Computed values

At the r2SCAN level, ZrPdZn2 in P2_1/m, No. 11 shows a real permittivity ε′ at 633 nm of -1.1 and an optical dielectric constant (imaginary part, 633 nm) of 20.
At the r2SCAN level, Hf4PdN2 in Cmcm, No. 63 shows a real permittivity ε′ at 633 nm of 1.2 and an optical dielectric constant (imaginary part, 633 nm) of 15.
According to r2SCAN, MnCuAuZn in F-43m, No. 216 has a real permittivity ε′ at 633 nm of -11 and an optical dielectric constant (imaginary part, 633 nm) of 7.4.
According to r2SCAN, TaNi2Zn in Fm-3m, No. 225 has a real permittivity ε′ at 633 nm of 16 and an optical dielectric constant (imaginary part, 633 nm) of 18.
According to r2SCAN, YMgRh2 in P4/mmm has a real permittivity ε′ at 633 nm of -6.7 and an optical dielectric constant (imaginary part, 633 nm) of 14.
At the r2SCAN+rVV10 level, Ba2Au3GaSb4 in P-4m2 shows a real permittivity ε′ at 633 nm of 2.5 and an optical dielectric constant (imaginary part, 633 nm) of 15.
At the r2SCAN level, CaMgZn in Pnma, No. 62 shows a real permittivity ε′ at 633 nm of -18 and an optical dielectric constant (imaginary part, 633 nm) of 9.8.
At the r2SCAN level, Mg14NiCu in Amm2, No. 38 shows a real permittivity ε′ at 633 nm of -32 and an optical dielectric constant (imaginary part, 633 nm) of 18.
According to r2SCAN, LaAgZnAl in F-43m has a real permittivity ε′ at 633 nm of -14 and an optical dielectric constant (imaginary part, 633 nm) of 21.
According to r2SCAN, Y2MnRuSi2 in P-4m2, No. 115 has a real permittivity ε′ at 633 nm of -1.9 and an optical dielectric constant (imaginary part, 633 nm) of 17.
According to r2SCAN, SrYB12 in P4/mmm, No. 123 has a real permittivity ε′ at 633 nm of 4.2 and an optical dielectric constant (imaginary part, 633 nm) of 1.1.
According to r2SCAN, Ba4Pd2Ag5 in P2/m has a real permittivity ε′ at 633 nm of -0.99 and an optical dielectric constant (imaginary part, 633 nm) of 11.
At the r2SCAN+rVV10 level, Ba2RuCuN in P4/mmm, No. 123 shows a real permittivity ε′ at 633 nm of -2.9 and an optical dielectric constant (imaginary part, 633 nm) of 12.
At the r2SCAN level, Tb2Ni2In in P4/mbm, No. 127 shows a real permittivity ε′ at 633 nm of -4.4 and an optical dielectric constant (imaginary part, 633 nm) of 19.
According to r2SCAN, BaPdCuSi2 in I-4m2 has a real permittivity ε′ at 633 nm of -3.8 and an optical dielectric constant (imaginary part, 633 nm) of 9.8.
At the r2SCAN+rVV10 level, Y2PdTe in R3m, No. 160 shows a real permittivity ε′ at 633 nm of -0.18 and an optical dielectric constant (imaginary part, 633 nm) of 7.2.